Calculated properties

Task: estimate the PBEsol result for a two-dimensional structure of tantalum molybdenum sulfide (TaMoS4) (+1% uniaxial strain in its plane, at right angles to a shortest lattice vector, other dimensions held).
Answer: D(E) averaged from about 0.2 eV below to about 0.2 eV above E_F 0.438 states/eV per atom, strain energy per atom 0.963 meV atom⁻¹ and uniaxial stress (tension positive) 1.212 N/m

Task: estimate the LDA result for TaWSe4 [P-6m2].
Answer: D(E) averaged from about 0.2 eV below to about 0.2 eV above E_F 0.434 states/eV per atom

Q: What does PBEsol give for FeCo7 [P-6m2] (+0.8% biaxial strain in the (0001) plane)?
A: The D(E) averaged from about 0.2 eV below to about 0.2 eV above E_F is 0.957 states/eV per atom, the spin polarisation near the Fermi level is -61.12 %, the maximum spin magnetic moment on a single atom is 2.362 μ_B and the mean in-plane stress (negative in compression) is 4.026 GPa.

Task: estimate the LDA result for RuNbO4 [Cmmm] (+2.4% biaxial strain in the (001) plane).
Answer: D(E) averaged from about 0.2 eV below to about 0.2 eV above E_F 0.587 states/eV per atom, spin polarisation near the Fermi level -28.09 % and maximum spin magnetic moment on a single atom 0.693 μ_B

Q: What does r²SCAN+rVV10 give for strontium subnitride [R-3m]?
A: The D(E) averaged from about 0.2 eV below to about 0.2 eV above E_F is 0.294 states/eV per atom and the average v_F is 5.070 10⁵ m/s.

Q: What does LDA give for BiCuTeO [P4/nmm] (remark: doubtful)?
A: The D(E) averaged from about 0.2 eV below to about 0.2 eV above E_F is 0.082 states/eV per atom.

Task: estimate the WC result for Ni2In3 intermetallic [P-3m1] (+1.5% biaxial strain in the (11-20) plane).
Answer: D(E) averaged from about 0.2 eV below to about 0.2 eV above E_F 0.330 states/eV per atom

Task: estimate the WC result for MAX-phase Nb2CGe.
Answer: D(E) averaged from about 0.2 eV below to about 0.2 eV above E_F 0.364 states/eV per atom

Q: What does PBE give for platinum gold cadmium germanide (Pt2Au2CdGe) [P-6m2]?
A: The D(E) averaged from about 0.2 eV below to about 0.2 eV above E_F is 0.397 states/eV per atom.

Task: estimate the PBEsol result for bcc titanium.
Answer: D(E) averaged from about 0.2 eV below to about 0.2 eV above E_F 2.144 states/eV per atom, average v_F 3.125 10⁵ m/s and E − E_hcp 104.2 meV atom⁻¹

Task: estimate the PBEsol result for CoAgZn2 intermetallic [P4/mmm] (-1% biaxial strain in the (001) plane) (remark: doubtful).
Answer: D(E) averaged from about 0.2 eV below to about 0.2 eV above E_F 0.561 states/eV per atom

Q: What does vdW-DF-cx give for MnFeCo intermetallic [P3m1] (+0.8% uniaxial strain along [11-20])?
A: The D(E) averaged from about 0.2 eV below to about 0.2 eV above E_F is 1.401 states/eV per atom, the average v_F is 2.867 10⁵ m/s, the spin polarisation near the Fermi level is -2.30 % and the maximum spin magnetic moment on a single atom is 0.663 μ_B.

Q: What does revTPSS give for ordered NbAs0.5P0.5 [Imm2] (-0.75% biaxial strain in the (001) plane)?
A: The D(E) averaged from about 0.2 eV below to about 0.2 eV above E_F is 0.168 states/eV per atom.

Task: estimate the r2SCAN result for TaSiC2 [P3m1].
Answer: D(E) averaged from about 0.2 eV below to about 0.2 eV above E_F 0.183 states/eV per atom

Q: What does PBEsol give for tantalum hafnium silicide (Ta2HfSi6) [C222] (on the lattice of Ta2VSi6)?
A: The D(E) averaged from about 0.2 eV below to about 0.2 eV above E_F is 0.199 states/eV per atom.

Q: What does PBEsol give for thallium gallium antimonide (TlGaSb2) [P4/mmm]?
A: The D(E) averaged from about 0.2 eV below to about 0.2 eV above E_F is 0.488 states/eV per atom.

Task: estimate the AM05+U result for Sr2NbTiO6 [P4/mmm] (-1.5% biaxial strain in the (001) plane).
Answer: D(E) averaged from about 0.2 eV below to about 0.2 eV above E_F 0.186 states/eV per atom

Task: estimate the PBE result for Co2PtCu4 intermetallic [R3m] (-2.4% biaxial strain in the (0001) plane).
Answer: D(E) averaged from about 0.2 eV below to about 0.2 eV above E_F 0.740 states/eV per atom, spin polarisation near the Fermi level -56.47 % and maximum spin magnetic moment on a single atom 1.670 μ_B

Task: estimate the PBE result for sodium lanthanum titanium selenide (NaLaTi2Se6) [P4/mmm].
Answer: D(E) averaged from about 0.2 eV below to about 0.2 eV above E_F 0.334 states/eV per atom

Task: estimate the PBEsol result for barium monosilicide [Cmcm] (+3% biaxial strain in the (001) plane).
Answer: D(E) averaged from about 0.2 eV below to about 0.2 eV above E_F 0.409 states/eV per atom, strain energy per atom 12.85 meV atom⁻¹ and mean in-plane stress (negative in compression) 2.172 GPa

Q: What does PBEsol give for tantalum niobium carbide (TaNb2C3) [P-6m2] (on the lattice of TaNb2N3)?
A: The D(E) averaged from about 0.2 eV below to about 0.2 eV above E_F is 0.711 states/eV per atom.

Q: What does r2SCAN give for AuZn3 [R-3m]?
A: The D(E) averaged from about 0.2 eV below to about 0.2 eV above E_F is 0.257 states/eV per atom and the average v_F is 10.61 10⁵ m/s.

Task: estimate the LDA result for indium sodium oxide (InNa3O2) [Pmmm].
Answer: D(E) averaged from about 0.2 eV below to about 0.2 eV above E_F 0.233 states/eV per atom

Q: What does PBE give for yttrium iron sulfide (YFeS3) [Pm-3m]?
A: The D(E) averaged from about 0.2 eV below to about 0.2 eV above E_F is 0.797 states/eV per atom and the spin polarisation near the Fermi level is -68.84 %.